DFT-PBE gives Cs3TeF in Pm-3m, cubic a lattice constant a of 5.916 Å, a calculated density of 4.372 g/cm^3, a mean nearest-neighbour (NN) spacing of 3.203 Å and an average nearest-neighbor distance around Te (CN = 12) of 4.184 Å.
DFT-PBE predicts that Mg3CdZn2O6 in Pm has a lattice constant a of 5.765 Å, a b of 3.317 Å and a unit-cell parameter c of 8.146 Å.